DFT results

## β-Ga2O3 (C2/m), Ca-Be pair (Ca_Ga–Be_Ga), charge -1, spin 1/2, on the Ga site with 4 O at a mean 1.84 Å and the Ga site with 6 O at a mean 2.00 Å, about C1 symmetry, nucleus: Be with 4 O at 1.63 to 1.73 Å, part of the defect, 1.73 Å from the atom with the most spin
HSE06 results
principal ⁹Be hyperfine value (smallest in size): 0.95 MHz
principal ⁹Be hyperfine value (middle in size): 4.75 MHz
principal ⁹Be hyperfine value (largest in size): 5.44 MHz